PET-OMat-S (machine-learned potential) run on monoclinic Zr4NiPtGe2Si2 [Cm] finished: transverse speed of sound in a polycrystal = 3.015 km/s, elastic Debye temperature = 388.5 K
mBEEF run on ScAl2 [P6/mmm], (11-20) surface, 8.9 Å film finished: theoretical band gap = 0.00 eV [experimental value: bulk ScAl2 (C15 (Cu2Mg type), Fd-3m): band gap 0 eV (a metal, no gap)]
HSE03 run on cubic Laves phase LaAl2 [Fd-3m] finished: density of states within about 0.4 eV of the Fermi level = 0.504 states/eV per atom
DFT (LDA) run on MnCo2Al [Fm-3m], Cu substituting for Mn, 1 in 8 (remark: doubtful: it includes the strain energy of another functional's geometry) finished: substitution energy = 0.72 eV
PET-MAD-S 1.6 (machine-learned potential) run on hexagonal Nb4ZnSnC2 [P-6m2] finished: volume = 15.1 Å³/atom
DFT (r2SCAN) run on FrGaSSe [P-1] finished: formation energy = -1.18 eV/atom
MACE-MPA-0 (machine-learned potential) run on monoclinic LiRuO3 [C2/m], neutral O vacancy (VO) (site 2 of 2), 30-atom cell, from the pure elements finished: formation energy = 1.72 eV
MACE-MPA-0 (machine-learned potential) run on tetragonal LaZnSi [I-4m2], (100) surface plane, 4.2 Å film finished: surface energy = 1.03 J/m2
SOGGA run on tetragonal ZnAl [P4/mmm] (remark: doubtful: it includes the strain energy of another functional's geometry) finished: formation energy = 0.03 eV/atom
hybrid DFT (HSE06) run on rhombohedral Y2Rh3Si [R-3m], neutral Si vacancy (VSi), 24-atom cell, from the pure elements (remark: doubtful: it includes the strain energy of another functional's geometry) finished: formation energy = 3.79 eV
DFT (r2SCAN) run on IrCo6Ni5 [Cmmm], neutral Ni vacancy (site 3 of 3), 36-atom cell, from the pure elements finished: formation energy = 1.68 eV
MS1 run on monoclinic WMoS2Se2 [P2/m], two-dimensional (2D) nanosheet, 2 layers finished: electron affinity = 3.53 eV
DFT-PBEsol run on Pt2PdIn4, slab model of the (10-11) surface, about 7 Å thick (on the ordered crystal's own axes), with Al for the outermost In finished: work function = 4.50 eV
PET-OMat-S (machine-learned potential) run on monoclinic GeGa4Se7 [Pc], neutral Se vacancy (VSe) (site 6 of 7), 48-atom cell, from the pure elements finished: formation energy = 1.76 eV
DFT (LDA) run on trigonal Hf3RhCu2Al3 [P31m], Ag dopant on a Rh site (AgRh), 1 in 6 (remark: doubtful: it includes the strain energy of another functional's geometry) finished: substitution energy = 1.77 eV
SOGGA run on Ti5Mn4Cu [P4/mmm] (remark: doubtful: the run may have ended in a false, metastable or unconverged electronic or spin state) finished: magnetic moment = 0.00 μB/atom
HSEsol+SOC run on monoclinic Bi3InSb2Te9 [Cm], two-dimensional (2D) nanosheet, 1 layer finished: theoretical smallest direct gap = 0.693 eV
DFT-PBEsol run on tetragonal Li2AgAsS4 [I-42m] finished: volume = 20.3 Å³/atom
DFT (LDA) run on tetragonal Fe2PtPdNi2 [P4/mmm] finished: density of states within about 0.2 eV of the Fermi level = 1.167 states/eV per atom, spin polarisation near the Fermi level = -62.30 %, largest spin moment on one atom = 2.779 μB
r²SCAN+SOC run on hexagonal WMo2Ru3 [P-6m2] finished: density of states within about 0.4 eV of the Fermi level = 0.861 states/eV per atom
HSEsol run on orthorhombic Hf3Nb6Al5Hg [Cmmm], close pair finished: density of states within about 0.4 eV of the Fermi level = 0.558 states/eV per atom
DFT (LDA) run on tetragonal BaGa [I4/mmm] finished: density of states within about 0.2 eV of the Fermi level = 0.767 states/eV per atom
SevenNet-l3i5 (machine-learned potential) run on monoclinic LaCO [C2/m], N dopant on a C site (NC), 1 in 8 finished: substitution energy = -2.03 eV
OFR2 run on Zr2NbRh [P4/mmm], (110) surface, 11.6 Å film finished: work function = 3.92 eV